MACE-MPA-0 (machine-learned potential) run on NaLi4NBr2 in R-3m, (11-20) surface, 5.7 Å film finished: γ_surf = 0.25 J m⁻²
PBEsol run on CrRuIr6 in P4/mmm, silver-for-iridium substitution (AgIr) (site 1 of 2), 1 in every 24 substituted finished: substitutional energy = 1.80 eV
BEEF-vdW run on Yb2Sb4O8BrCl in I4/mmm (remark: doubtful: it includes the strain energy of another functional's geometry) finished: mixing energy relative to YbSb2O4Br and YbSb2O4Cl in the P4/mmm structure = -0.702 meV per atom
r2SCAN run on BaRhPtIn2 in P4/nmm finished: a-axis length = 4.692 angstrom, c = 10.89 angstrom, density = 9.206 g/cm^3, mean nearest-neighbour (NN) spacing = 2.857 angstrom, shortest nearest-neighbor distance = 2.668 angstrom
HSE12 run on NbVW2 in F-43m finished: N(E) within ~0.4 eV of EF = 0.706 states/eV per atom
r2SCAN run on Ir2Rh in P4/mmm, (110) surface, 7.6 Å film finished: mean nearest-neighbour (NN) spacing = 2.625 angstrom, slab thickness d between the centres of the outermost atoms = 5.646 angstrom, shortest nearest-neighbor distance = 2.602 angstrom
HSE06+D3 run on ordered Hf0.2Zr0.8Se2 in C2/m, 2D form, N = 2 layers finished: mean nearest-neighbour (NN) spacing = 2.676 angstrom, thickness excluding van der Waals radii = 9.456 angstrom, average interlayer spacing = 6.318 angstrom
HSE06 run on D022 NbAl3, neutral niobium vacancy (VNb), 36-atom simulation cell finished: N(E) within ~0.4 eV of EF = 0.151 states/eV per atom
PBEsol run on Pt2Ag3 in R-3m, Cu substituting for Ag (next to 6 Ag and 6 Pt), 1 in 21 finished: N(E) within ~0.4 eV of EF = 0.396 states/eV per atom
r²SCAN+SOC run on In8GaBi2(010) surface in Immm, film thickness 8.0 Å finished: theoretical band gap = 0.00 eV
HSE06 run on Fe5Pt4Pd in P2/m, (110) surface, 9.2 Å film finished: theoretical band gap = 0.00 eV
r2SCAN run on HfNb2MoC4(010) surface in C2/m, film thickness 7.9 Å finished: γ_surf = 3.13 J m⁻²
HSE06 run on BaCuAs in I4_1md, antimony-for-arsenic substitution (SbAs), 1 in every 10 substituted finished: theoretical max. energy gap near EF = 0.706 eV, theoretical gap between the highest occupied and lowest unoccupied levels = 0.706 eV
r2SCAN run on SrMnTeO6 in P312 finished: ΔEf = -2.05 eV atom⁻¹
MACE-MPA-0+D3(BJ) (machine-learned potential) run on NaNb3O8 in Pmmn, hafnium-for-niobium substitution (HfNb) (4-fold site), 1 in every 12 substituted finished: substitutional energy = -1.55 eV
r2SCAN run on Na2MnZrSe4 in P2/m, neutral zirconium-on-manganese antisite defect (ZrMn), 32-atom simulation cell (remark: not the ground state; doubtful: the moment doesn't fit the electron count, so bands are partly filled on this k-mesh) finished: total spin magnetic moment of the cell = 13.29 μ_B, largest on-site spin moment = 4.539 μ_B
r²SCAN+SOC run on BaAuCu in P-6m2, neutral gold vacancy (VAu), 24-atom cell, chemical potentials of the pure elements finished: ΔEf = 1.74 eV
HSE06 run on V16CdIr15 in I4/mmm finished: N(E) within ~0.4 eV of EF = 0.609 states/eV per atom
rev-vdW-DF2 run on MgRh2Si in Cmcm, neutral Mg vacancy, 24-atom cell finished: N(E) within ~0.4 eV of EF = 0.574 states/eV per atom
r2SCAN run on Ba2GaSnAs(100) surface in P2_1/m, film thickness 15.0 Å finished: valence band maximum below the vacuum level = 2.88 eV
TM run on Pb6S5Te in P2/m finished: theoretical max. energy gap near EF = 0.303 eV, theoretical gap between the highest occupied and lowest unoccupied levels = 0.303 eV
HSE12 run on AuInTe2, 2D form finished: CBM depth below vacuum = 3.58 eV
r²SCAN+D4 run on InGaSSe in Cm, 2D form, N = 2 layers finished: theoretical band gap = 1.94 eV
HSEsol run on BiNiF6 in R-3, zinc-for-nickel substitution (ZnNi), 1 in every 4 substituted (remark: doubtful) finished: total spin magnetic moment of the cell = 2 μ_B
HSE06+D3(BJ) run on Hf4NbS10 in C2/m finished: theoretical band gap = 0.00 eV
rVV10 run on Hf3TiS4Se4 in Pm, 2D form, 1-layer-thick film finished: cleaving energy = 0.38 J m⁻²
r2SCAN run on Sr2RhZn in R3m finished: theoretical band gap = 0.00 eV
PBEsol run on TiTaCo2Al2Ni2 in Cm finished: volume per atom = 12.7 Å³ per atom
PBEsol run on BaIr4Ge6 in I-42m, neutral iridium vacancy (VIr), 33-atom simulation cell finished: N(E) within ~0.4 eV of EF = 0.283 states/eV per atom
r2SCAN run on In5GaP6 in P3m1, neutral Ga-on-P antisite (site 1 of 6), 36-atom cell finished: mean radial shift ⟨Δr⟩ of the defect's first neighbours (negative if inward) = 0.052 angstrom, maximum displacement of a host atom from its unrelaxed position = 0.128 angstrom
PBEsol run on RhCu4Al5(110) surface in P4/m, film thickness 18.6 Å finished: N(E) within ~0.2 eV of EF = 0.283 states/eV per atom
r2SCAN run on Co2Pt2NiAl, (110) surface slab, with a thickness of about 8 Å finished: N(E) within ~0.2 eV of EF = 0.723 states/eV per atom, spin polarisation of the electronic states near the Fermi level = -38.99 %, largest on-site spin moment = 2.281 μ_B